compound  space group  case  method  remark  result
CuAu-I-type Ga2AsSb  -  neutral vacant Ga site (VGa), 32-site supercell, all Δμ = 0 relative to the elemental phases  LDA  doubtful: it includes the strain energy of another functional's geometry  formation energy 2.6 eV
MoPt4  I4/m  -  r²SCAN+SOC  -  density of states within about 0.2 eV of the Fermi level 0.811 states/eV per atom
AlAsSiS  -  nanosheet  HSE  doubtful  electron affinity 3.8 eV
hexagonal Mo-Ru-Co compound MoRu2Co(11-20)  P-6m2, no. 187  t_film = 6.7 Å  r²SCAN+rVV10  -  work function 4.3 eV